Simulation summary

CaMg14ZnO16 (P4/mmm) by DFT-r2SCAN → shear modulus μ 123 GPa, E-modulus 295 GPa, Poisson's coefficient ν 0.20, mass per unit volume 3.77 g/cm³, inverse volume compressibility 162 GPa, universal anisotropy factor AU 0.14
GeHf9Mo4 (P6_3/mmc) by DFT-r2SCAN → shear modulus μ 63.7 GPa, E-modulus 167 GPa, Poisson's coefficient ν 0.31, mass per unit volume 12.2 g/cm³, inverse volume compressibility 143 GPa, universal anisotropy factor AU 0.13
B4Ca2Rh3Ru2 (Fmmm) by DFT-r2SCAN → shear modulus μ 77.1 GPa, E-modulus 200 GPa, Poisson's coefficient ν 0.30, mass per unit volume 6.97 g/cm³, inverse volume compressibility 162 GPa, universal anisotropy factor AU 0.37
Al3CaO7Y (P2_1) by DFT-r2SCAN → shear modulus μ 55.5 GPa, E-modulus 145 GPa, Poisson's coefficient ν 0.30, mass per unit volume 3.59 g/cm³, inverse volume compressibility 122 GPa, universal anisotropy factor AU 0.72
Ca2MgBi2 (P21/c) by r2SCAN+rVV10 → shear modulus μ 18.9 GPa, E-modulus 48.1 GPa, Poisson's coefficient ν 0.27, mass per unit volume 5.56 g/cm³, inverse volume compressibility 34.6 GPa, universal anisotropy factor AU 0.49
Sc3(SeO3)4F (P63) by DFT-r2SCAN → shear modulus μ 34.8 GPa, E-modulus 86.6 GPa, Poisson's coefficient ν 0.24, mass per unit volume 4.01 g/cm³, inverse volume compressibility 56.2 GPa, universal anisotropy factor AU 0.22
La3Rh3Zn (Cmcm) by DFT-r2SCAN → shear modulus μ 11.9 GPa, E-modulus 34.0 GPa, Poisson's coefficient ν 0.43, mass per unit volume 8.34 g/cm³, inverse volume compressibility 84.9 GPa, universal anisotropy factor AU 3.6
Ca4MgZn (P4/mmm) by DFT-r2SCAN → shear modulus μ 16.1 GPa, E-modulus 39.7 GPa, Poisson's coefficient ν 0.23, mass per unit volume 2.11 g/cm³, inverse volume compressibility 24.5 GPa, universal anisotropy factor AU 0.59
FeY3 (Cmcm) by DFT-r2SCAN → shear modulus μ 27.8 GPa, E-modulus 69.4 GPa, Poisson's coefficient ν 0.25, mass per unit volume 4.91 g/cm³, inverse volume compressibility 45.6 GPa, universal anisotropy factor AU 0.24
Ga2MgPd (Cmcm) by DFT-r2SCAN → shear modulus μ 28.3 GPa, E-modulus 77.0 GPa, Poisson's coefficient ν 0.36, mass per unit volume 6.63 g/cm³, inverse volume compressibility 92.9 GPa, universal anisotropy factor AU 2.0
Mg4MnPd5 (P4/mmm) by DFT-r2SCAN → shear modulus μ 50.5 GPa, E-modulus 131 GPa, Poisson's coefficient ν 0.30, mass per unit volume 7.32 g/cm³, inverse volume compressibility 110 GPa, universal anisotropy factor AU 1.1
Ga2Lu3Mn3Si (P-62m) by DFT-r2SCAN → shear modulus μ 62.3 GPa, E-modulus 149 GPa, Poisson's coefficient ν 0.20, mass per unit volume 8.44 g/cm³, inverse volume compressibility 82.2 GPa, universal anisotropy factor AU 0.47
C12H9Br2NO2S (P-1) by r2SCAN+rVV10 → shear modulus μ 5.6 GPa, E-modulus 14.4 GPa, Poisson's coefficient ν 0.28, mass per unit volume 2.08 g/cm³, inverse volume compressibility 10.7 GPa, universal anisotropy factor AU 2.9
CdMoO2(PO4) (P21/c) by r2SCAN+U → shear modulus μ 47.4 GPa, E-modulus 125 GPa, Poisson's coefficient ν 0.32, mass per unit volume 4.81 g/cm³, inverse volume compressibility 114 GPa, universal anisotropy factor AU 0.25
AgAs2 (P21/c) by DFT-r2SCAN → shear modulus μ 22.4 GPa, E-modulus 59.3 GPa, Poisson's coefficient ν 0.32, mass per unit volume 6.24 g/cm³, inverse volume compressibility 55.4 GPa, universal anisotropy factor AU 1.1
ZrPd2Pt8 (C2/m) by DFT-r2SCAN → shear modulus μ 71.9 GPa, E-modulus 196 GPa, Poisson's coefficient ν 0.36, mass per unit volume 18 g/cm³, inverse volume compressibility 235 GPa, universal anisotropy factor AU 0.77